Simulation summary

Calculations on cubic YMg$_{3}$ (Pm$\bar{3}$m) with optB88-vdW yield a volume of 25 Å³ per atom.